Computed values

transition-state theory on HSE06-D3(BJ)//r²SCAN+rVV10 gives MoCl5 adsorbed on a full inhibitor layer of ethanol (bound by EtOH + OH* → C2H5O* + H2O; 5.4 per nm²) on a-Al₂O₃ (7.2 OH/nm²) (1.11 nm² cell) (remark: not checked against measurements; one patch of a glass that a learned potential made; the slab has a lower form; with estimated vibrations) a molecular desorption activation energy from the local Arrhenius slope at 400 °C of 0.89 eV, a base-10 logarithm of the rate constant for desorption of the intact molecule in s⁻¹ at 250 °C of 10.9 and a base-10 logarithm of the rate constant for desorption of the intact molecule in s⁻¹ at 400 °C of 12.8.

transition-state theory on rev-vdW-DF2//r²SCAN+rVV10 predicts that HfCl4 adsorbed on a full inhibitor layer of 1,3-dimethylimidazol-2-ylidene (bound by IMe → C5H7N2* + ½ H2; 3.4 per nm²) on bare Cu(111) slab (1.48 nm² cell) (remark: not checked against measurements; the adsorbed precursor has a lower state, perhaps behind a barrier; with estimated vibrations) has a molecular desorption activation energy from the local Arrhenius slope at 250 °C of 0.54 eV, a base-10 logarithm of the rate constant for desorption of the intact molecule in s⁻¹ at 150 °C of 10.4, a base-10 logarithm of the rate constant for desorption of the intact molecule in s⁻¹ at 250 °C of 11.7 and a base-10 logarithm of the rate constant for desorption of the intact molecule in s⁻¹ at 350 °C of 12.5.

transition-state theory on optB88-vdW//r²SCAN+rVV10 gives (dimethylamino)trimethylsilane adsorbed on amorphous Si₃N₄ film surface with NH₂ and NH site densities of 4.3 and 4.3 nm⁻², respectively (1.16 nm² cell) (remark: not checked against measurements; one patch of a glass that a learned potential made; the slab has a lower form) a molecular desorption activation energy from the local Arrhenius slope at 250 °C of 0.74 eV, a base-10 logarithm of the rate constant for desorption of the intact molecule in s⁻¹ at 150 °C of 9.0, a base-10 logarithm of the rate constant for desorption of the intact molecule in s⁻¹ at 250 °C of 10.7, a base-10 logarithm of the rate constant for desorption of the intact molecule in s⁻¹ at 350 °C of 11.8 and a base-10 logarithm of the rate constant for desorption of the intact molecule in s⁻¹ at 450 °C of 12.6.

transition-state theory on r²SCAN+rVV10 predicts that tetrakis(dimethylamido)hafnium adsorbed on a full inhibitor layer of iodoethane (bound by EtI → C2H4* + I* + ½ H2; 2.7 per nm²), less one molecule per cell, on bare W(110) slab (1.48 nm² cell) (remark: not checked against measurements; the reference layer relaxed to a lower form; with estimated vibrations) has a molecular desorption activation energy from the local Arrhenius slope at 250 °C of 0.94 eV, a log10 of the frequency factor for molecular desorption in s⁻¹ at 250 °C of 19.1, a base-10 logarithm of the rate constant for desorption of the intact molecule in s⁻¹ at 150 °C of 7.8, a base-10 logarithm of the rate constant for desorption of the intact molecule in s⁻¹ at 250 °C of 10.0 and a base-10 logarithm of the rate constant for desorption of the intact molecule in s⁻¹ at 350 °C of 11.4.

transition-state theory on rev-vdW-DF2//r²SCAN+rVV10 predicts that bis(ethylcyclopentadienyl)ruthenium adsorbed on a full inhibitor layer of 1,2,4-triazole (bound by triazole → C2H2N3* + ½ H2; 5.6 per nm²) on TiN (100), bare (1.78 nm² cell) (remark: not checked against measurements; with estimated vibrations) has a molecular desorption activation energy from the local Arrhenius slope at 250 °C of 0.83 eV, a base-10 logarithm of the rate constant for desorption of the intact molecule in s⁻¹ at 150 °C of 8.4, a base-10 logarithm of the rate constant for desorption of the intact molecule in s⁻¹ at 250 °C of 10.3 and a base-10 logarithm of the rate constant for desorption of the intact molecule in s⁻¹ at 350 °C of 11.5.

transition-state theory on optB88-vdW//r²SCAN+rVV10 gives tetrakis(dimethylamido)titanium adsorbed on bare Mo(110) (1.12 nm² cell) (remark: not checked against measurements) a molecular desorption activation energy from the local Arrhenius slope at 250 °C of 3.10 eV, a base-10 logarithm of the rate constant for desorption of the intact molecule in s⁻¹ at 150 °C of -13.6, a base-10 logarithm of the rate constant for desorption of the intact molecule in s⁻¹ at 250 °C of -6.5, a base-10 logarithm of the rate constant for desorption of the intact molecule in s⁻¹ at 350 °C of -1.7 and a base-10 logarithm of the rate constant for desorption of the intact molecule in s⁻¹ at 450 °C of 1.7.

transition-state theory on ωB97M-V//r²SCAN+rVV10 predicts that MoO2Cl2 adsorbed on a full inhibitor layer of butylphosphonic acid (bound by BuPO3H2 + OH* → PC4H10O3* + H2O; 3.4 per nm²) on amorphous SiO2 with 4.1 OH per nm² (1.45 nm² cell) (remark: not checked against measurements; one patch of a glass that a learned potential made; the slab has a lower form; with estimated vibrations) has a molecular desorption activation energy from the local Arrhenius slope at 400 °C of 0.87 eV, a base-10 logarithm of the rate constant for desorption of the intact molecule in s⁻¹ at 250 °C of 8.9, a base-10 logarithm of the rate constant for desorption of the intact molecule in s⁻¹ at 400 °C of 10.8 and a base-10 logarithm of the rate constant for desorption of the intact molecule in s⁻¹ at 550 °C of 12.0.

transition-state theory on rev-vdW-DF2//r²SCAN+rVV10 predicts that tetrakis(dimethylamido)hafnium adsorbed on a full inhibitor layer of butylamine (bound by BuNH2 → C4H10N* + ½ H2; 2.5 per nm²) on bare Ru(0001) (1.57 nm² cell) (remark: not checked against measurements; with estimated vibrations) has a molecular desorption activation energy from the local Arrhenius slope at 250 °C of 0.72 eV, a base-10 logarithm of the rate constant for desorption of the intact molecule in s⁻¹ at 150 °C of 10.5 and a base-10 logarithm of the rate constant for desorption of the intact molecule in s⁻¹ at 250 °C of 12.2.

transition-state theory on optB88-vdW//r²SCAN+rVV10 predicts that AsH3 adsorbed on amorphous Si₂N₂O surface terminated with 1.7 NH₂, 3.4 OH and 3.4 NH groups per nm² (1.18 nm² cell) (remark: not checked against measurements; one patch of a glass that a learned potential made; the slab has a lower form) has a molecular desorption activation energy from the local Arrhenius slope at 250 °C of 0.24 eV, a base-10 logarithm of the rate constant for desorption of the intact molecule in s⁻¹ at 150 °C of 11.8, a base-10 logarithm of the rate constant for desorption of the intact molecule in s⁻¹ at 250 °C of 12.4, a base-10 logarithm of the rate constant for desorption of the intact molecule in s⁻¹ at 350 °C of 12.7 and a base-10 logarithm of the rate constant for desorption of the intact molecule in s⁻¹ at 450 °C of 13.0.

transition-state theory on HSE06-D3(BJ)//r²SCAN+rVV10 gives (cyclopentadienyl)tris(dimethylamido)hafnium adsorbed on a full inhibitor layer of butyltrihydroxysilane (bound by Si(nBu)(OH)3 + OH* → SiC4H11O3* + H2O; 4.2 per nm²), less one molecule per cell, on a-HfO₂ (6.7 OH/nm²) (1.19 nm² cell) (remark: not checked against measurements; one patch of a glass that a learned potential made; the reference layer relaxed to a lower form; with estimated vibrations) a molecular desorption activation energy from the local Arrhenius slope at 250 °C of 0.80 eV, a base-10 logarithm of the rate constant for desorption of the intact molecule in s⁻¹ at 150 °C of 9.5, a base-10 logarithm of the rate constant for desorption of the intact molecule in s⁻¹ at 250 °C of 11.4 and a base-10 logarithm of the rate constant for desorption of the intact molecule in s⁻¹ at 350 °C of 12.6.

transition-state theory on ωB97M-V//r²SCAN+rVV10 predicts that bis(ethylcyclopentadienyl)ruthenium adsorbed on a full inhibitor layer of butanethiol (bound by BuSH + OH* → C4H9S* + H2O; 3.0 per nm²) on hydroxylated monoclinic ZrO2(-111), with 4.5 bridging OH per nm² (1.33 nm² cell) (remark: not checked against measurements; with estimated vibrations) has a molecular desorption activation energy from the local Arrhenius slope at 250 °C of 0.96 eV, a base-10 logarithm of the rate constant for desorption of the intact molecule in s⁻¹ at 150 °C of 6.8, a base-10 logarithm of the rate constant for desorption of the intact molecule in s⁻¹ at 250 °C of 9.0 and a base-10 logarithm of the rate constant for desorption of the intact molecule in s⁻¹ at 350 °C of 10.5.

transition-state theory on r²SCAN+rVV10 gives HfCl4 adsorbed on a full inhibitor layer of aniline (bound by aniline + OH* → C6H6N* + H2O; 3.6 per nm²), less one molecule per cell, on wurtzite CoO(0001) with 5.7 bridging OH per nm² (a model of cobalt's native oxide) (1.40 nm² cell) (remark: not checked against measurements; with estimated vibrations) a molecular desorption activation energy from the local Arrhenius slope at 250 °C of 2.69 eV, a log10 of the frequency factor for molecular desorption in s⁻¹ at 250 °C of 17.9, a base-10 logarithm of the rate constant for desorption of the intact molecule in s⁻¹ at 150 °C of -14.1, a base-10 logarithm of the rate constant for desorption of the intact molecule in s⁻¹ at 250 °C of -8.0 and a base-10 logarithm of the rate constant for desorption of the intact molecule in s⁻¹ at 350 °C of -3.8.